Calculated properties

W(110), with half a layer of O in threefold hollows (2×1), Cl atom (in Cl3Ti; bonded to Ti, and to 2 W of the surface) of the adsorbed product of the step TiCl4 → TiCl3* + Cl*, coverage 0.88 per nm²
functional: r2SCAN+rVV10
remark: the product may have lower forms
d(Cl–Ti): 2.57 Å
closest Cl–W contact distance to the surface: 2.55 Å
maximum Cl–W bond distance to the substrate: 2.77 Å
vertical position with respect to the top non-H surface atom prior to adsorption: 1.1 Å